Computed values

Within r2SCAN, an In atom (bonded to 6 O; to 5 O without the defect; 2.40 Å from the defect) at interstitial H (charge -1; as a hydroxyl; nearest metals Ga at 2.4 Å, In at 2.4 Å, In at 2.5 Å, In at 2.7 Å and In at 3.5 Å) in amorphous In-Ga mixed oxide with a molar In-to-Ga ratio of 3:1 (remark: such values missed their lab check, which had only other elements; a learned potential made the glass; metals trap two of the electrons, and in HSE06 such forms are almost never as stable as charge +1; includes a lasting rearrangement of the glass) is found to have a ¹¹⁵In NMR quadrupolar coupling parameter C_Q of 244 MHz and an electric field gradient asymmetry parameter of 0.42.

Within r2SCAN, an In atom (bonded to 6 O at 2.10 to 2.32 Å) in amorphous In-Zn oxide (In:Zn = 1:1) (defect-free, quenched sample 5) (remark: such values missed their lab check, which had only other elements; a learned potential made the glass) is found to have a ¹¹⁵In NMR quadrupolar coupling parameter C_Q of 167 MHz and an electric field gradient asymmetry parameter of 0.62.

An In atom (bonded to 5 O; 3.67 Å from the defect) at interstitial H (charge -1; as H on metal; nearest metals In at 1.8 Å, Ga at 1.9 Å, Zn at 2.5 Å, Zn at 3.2 Å and In at 3.3 Å) in amorphous oxide with a metal composition of In:Ga:Zn = 2:1:3 was studied in LAK on r2SCAN geometries (remark: such values missed their lab check, which had only other elements; a learned potential made the glass; usually not the lowest form at this charge; includes a lasting rearrangement of the glass), where its ¹¹⁵In NMR quadrupolar coupling parameter C_Q equals -115 MHz.

Within HSE06 on r2SCAN geometries, an In atom (bonded to 5 O at 2.07 to 2.30 Å) (the highest in coupling of 3 such) in amorphous In-Ga-Zn oxide (In:Ga:Zn = 3:2:1) (defect-free, quenched sample 3) (remark: such values missed their lab check, which had only other elements; a learned potential made the glass) is found to have a ¹¹⁵In NMR quadrupolar coupling parameter C_Q of 260 MHz.

An In atom (bonded to 6 O; 3.93 Å from the defect) at an O vacancy with one H 2.1 Å away (charge -1; as H on metal; the missing O was bonded to 1 Ga and 3 Zn; the metals nearest to the vacant site are Ga at 1.5 Å, Zn at 1.7 Å, Zn at 1.8 Å, Zn at 2.0 Å and Zn at 3.3 Å) in amorphous In-Ga-Zn oxide (In:Ga:Zn = 1:1:2) was studied in r2SCAN (remark: such values missed their lab check, which had only other elements; a learned potential made the glass; it may ionize in a larger cell; metals trap two of the electrons, and in HSE06 such forms are almost never as stable as charge +1), where its ¹¹⁵In NMR quadrupolar coupling parameter C_Q equals -230 MHz and its electric field gradient asymmetry parameter equals 0.51.

Within HSE06 on r2SCAN geometries, an In atom (bonded to 5 O at 2.08 to 2.22 Å) in amorphous In-Zn mixed oxide with a molar In-to-Zn ratio of 2:1 (quenched structure 5, no defects) (remark: such values missed their lab check, which had only other elements; a learned potential made the glass) is found to have a ¹¹⁵In NMR quadrupolar coupling parameter C_Q of 129 MHz.

An In atom (with a share of the trapped electrons; neighbours O at 2.15, 2.17 and 2.26 Å; nearest metal Zn at 2.52 Å; 2.68 Å from the defect) at interstitial H (charge -1; as a hydroxyl; nearest metals In at 2.4 Å, In at 2.7 Å, In at 2.7 Å, In at 3.0 Å and Ga at 3.2 Å) in amorphous oxide with a metal composition of In:Ga:Zn = 3:1:1 was studied in HSE06 on r2SCAN geometries (remark: such values missed their lab check, which had only other elements; a learned potential made the glass; the structure isn't a minimum in HSE06; it may ionize in a larger cell; metals trap two of the electrons, and in HSE06 such forms are almost never as stable as charge +1), where its ¹¹⁵In NMR quadrupolar coupling parameter C_Q equals -317 MHz and its electric field gradient asymmetry parameter equals 0.84.

An In atom (bonded to 5 O; 3.19 Å from the defect) at an O vacancy holding two H (charge +2; as one H on metal and a hydroxyl; the missing O was bonded to 3 In; nearest metals In at 2.1 Å, In at 2.1 Å, In at 2.2 Å, In at 3.0 Å and In at 3.5 Å) in amorphous oxide with a metal composition of In:Ga:Zn = 4:1:1 was studied in LAK on r2SCAN geometries (remark: such values missed their lab check, which had only other elements; a learned potential made the glass; the structure isn't a minimum in HSE06), where its ¹¹⁵In NMR quadrupolar coupling parameter C_Q equals 237 MHz.

Within HSE06 on r2SCAN geometries, an In atom (bonded to 6 O; 3.35 Å from the defect) at interstitial H (charge -1; as H on metal; nearest metals In at 1.9 Å, In at 2.0 Å, In at 2.3 Å, Ga at 3.2 Å and In at 3.3 Å) in amorphous In-Ga mixed oxide with a molar In-to-Ga ratio of 2:1 (remark: such values missed their lab check, which had only other elements; a learned potential made the glass; usually not the lowest form at this charge) is found to have a ¹¹⁵In NMR quadrupolar coupling parameter C_Q of -228 MHz.

Within HSE06 on r2SCAN geometries, an In atom (bonded to 4 O; 3.41 Å from the defect) at an O vacancy with one H 2.5 Å away (charge -1; as H on metal; the missing O was bonded to 2 In, 1 Ga and 1 Zn; the metals nearest to the vacant site are In at 1.6 Å, Ga at 1.7 Å, Zn at 2.3 Å, In at 2.6 Å and In at 3.5 Å) in amorphous oxide with a metal composition of In:Ga:Zn = 2:3:1 (remark: such values missed their lab check, which had only other elements; a learned potential made the glass; metals trap two of the electrons, and in HSE06 such forms are almost never as stable as charge +1; the sign means little, as η is near 1) is found to have a ¹¹⁵In NMR quadrupolar coupling parameter C_Q of 211 MHz.

Within r2SCAN, an In atom (bonded to 5 O; to 6 O without the defect; 3.42 Å from the defect) at an O vacancy (charge +2; the missing O was bonded to 3 In; nearest metals In at 2.2 Å, In at 2.3 Å, In at 2.4 Å, In at 3.1 Å and In at 3.2 Å) in In2O3 with an amorphous structure (remark: such values missed their lab check, which had only other elements; a learned potential made the glass) is found to have a ¹¹⁵In NMR quadrupolar coupling parameter C_Q of 282 MHz and an electric field gradient asymmetry parameter of 0.88.

Within r2SCAN, an In atom (bonded to 5 O at 2.08 to 2.20 Å) in amorphous oxide with a metal composition of In:Ga:Zn = 1:4:1 (quenched structure 6, no defects) (remark: such values missed their lab check, which had only other elements; a learned potential made the glass; the sign means little, as η is near 1) is found to have a ¹¹⁵In NMR quadrupolar coupling parameter C_Q of -144 MHz and an electric field gradient asymmetry parameter of 0.98.